DFT results

According to PBEsol ΔSCF on r2SCAN+rVV10 geometries, a surface Si atom (bonded to H and 2 Si, and to O of the adsorbate; 0.1 Å above the adsorbate-free surface's top heavy atom; one of 2 alike) beside reacted N2O (split into N2 (with no bond to the surface) and O (on Si)) on silicon (100) surface in the 2×1 reconstruction with one hydrogen atom bonded to each dimer atom (θ = 0.85 nm⁻²) (remark: other products may be lower) has a Si 2p3/2 core-electron binding energy (CEBE) from the adsorbate-free substrate's vacuum level on a scale anchored to one measured line of 105.04 eV and a ΔBE(Si 2p3/2) vs. the substrate peak of 1.04 eV.